Calculated properties

InAl3O6 in Cm | LDA | hole mass (harmonic mean over directions) 2.977 m_e
tetragonal TiZrMg2O6 in I4mm | PBEsol (remark: doubtful) | hole mass (harmonic mean over directions) 1.409 m_e
orthorhombic Hf3SiO8 in Amm2 | LDA (remark: doubtful) | hole mass (harmonic mean over directions) 2.323 m_e
Ba2CaMoO6 in Fm-3m | PBE (remark: doubtful) | hole mass (harmonic mean over directions) 1.877 m_e
orthorhombic Hf2SrBaO6 in Pmm2 | PBE+rVV10L (remark: doubtful) | hole mass (harmonic mean over directions) 1.234 m_e
monoclinic BiSbSe3 in Cc, (100) biaxial strain, ε = +1% | PBE | hole mass (harmonic mean over directions) 0.716 m_e | energy relative to the unstrained cell 0.648 meV/atom | mean in-plane stress, positive in tension 0.352 GPa
rhombohedral WSn2SiO8 in R3m, at 1 gigapascals | WC | hole mass (harmonic mean over directions) 3.039 m_e
M'-lutetium tantalate, under uniaxial strain of +1% in the [010] direction | LAK | hole mass (harmonic mean over directions) 2.334 m_e